Computed values

Task: estimate the DFT-HSE06 result for the (001) surface of layered perovskite Sr2RuO4 (space group I4/mmm) (19.0 Å film).
Answer: density of electronic states g(E) within roughly 0.2 eV on either side of the Fermi level 0.411 states/eV per atom

Q: What does rMGGAC give for Mg3IrGa3Ge2 (space group P-62m)?
A: The density of electronic states g(E) within roughly 0.2 eV on either side of the Fermi level is 0.369 states/eV per atom.

Task: estimate the DFT-PBEsol result for Sc2SbSe (space group R-3m).
Answer: density of electronic states g(E) within roughly 0.2 eV on either side of the Fermi level 0.480 states/eV per atom, Fermi velocity averaged over the Fermi surface 4.854 10⁵ m/s, shear modulus (VRH average) 46.14 GPa, isotropic Young's modulus in the Voigt–Reuss–Hill (VRH) scheme 116.0 GPa, elastic stiffness c11 133.6 GPa and elastic stiffness c12 39.32 GPa

Q: What does r2SCAN+SOC give for FeGa2Al6 (space group P-62m)?
A: The density of electronic states g(E) within roughly 0.2 eV on either side of the Fermi level is 0.261 states/eV per atom, the max. atomic spin moment ms is 0.788 μB and the largest absolute orbital contribution to an atom's magnetic moment is 0.015 μB.

Task: estimate the DFT (LDA) result for Ca2Pd3Sb (10-10) (space group P63/mmc, #194) (film thickness 14.5 Å).
Answer: density of electronic states g(E) within roughly 0.2 eV on either side of the Fermi level 0.517 states/eV per atom

Task: estimate the DFT (LDA) result for VNi2Al (space group P4/mmm, #123).
Answer: density of electronic states g(E) within roughly 0.2 eV on either side of the Fermi level 0.916 states/eV per atom and Fermi velocity averaged over the Fermi surface 3.248 10⁵ m/s

Q: What does DFT-PBEsol give for a (110) film of NiSe (about 9 Å thick)?
A: The density of electronic states g(E) within roughly 0.2 eV on either side of the Fermi level is 0.868 states/eV per atom.

Q: What does r2SCAN+SOC give for Mg2LaPd (100) (space group Cmcm, #63) (film thickness 10.7 Å)?
A: The density of electronic states g(E) within roughly 0.2 eV on either side of the Fermi level is 0.728 states/eV per atom.

Q: What does WC give for Ge2Te3 (11-20) (space group R-3m, #166) (film thickness 8.1 Å)?
A: The density of electronic states g(E) within roughly 0.2 eV on either side of the Fermi level is 0.301 states/eV per atom.

Q: What does DFT-HSE06 give for a sheet of CoTeI (space group Pmmn) (3 layers)?
A: The density of electronic states g(E) within roughly 0.2 eV on either side of the Fermi level is 0.217 states/eV per atom.

Q: What does HLE17 give for the (110) surface of NiAl5 (space group P4/mmm) (7.9 Å film) (remark: doubtful)?
A: The density of electronic states g(E) within roughly 0.2 eV on either side of the Fermi level is 0.427 states/eV per atom.

Q: What does PBEsol+SOC give for the (110) surface of RhNiCu4 (space group P4/mmm) (3.6 Å film) (remark: doubtful)?
A: The density of electronic states g(E) within roughly 0.2 eV on either side of the Fermi level is 1.079 states/eV per atom.

Task: estimate the PBEsol+D3(BJ) result for SrTl (space group Pm-3m, #221).
Answer: density of electronic states g(E) within roughly 0.2 eV on either side of the Fermi level 0.578 states/eV per atom and Fermi velocity averaged over the Fermi surface 7.820 10⁵ m/s

Q: What does r2SCAN+D3(BJ) give for Zr2Ru3PdSi3 (010) (space group Amm2, #38) (film thickness 16.3 Å)?
A: The density of electronic states g(E) within roughly 0.2 eV on either side of the Fermi level is 0.511 states/eV per atom.

Q: What does HSE06+D3(BJ) give for a 2D slab of ZrSnS2Te2 (space group Pm, #6) (2 ML)?
A: The density of electronic states g(E) within roughly 0.2 eV on either side of the Fermi level is 0.206 states/eV per atom.

Task: estimate the DFT (LDA) result for Hf3Au2CuAl3 (space group P-62m).
Answer: density of electronic states g(E) within roughly 0.2 eV on either side of the Fermi level 0.383 states/eV per atom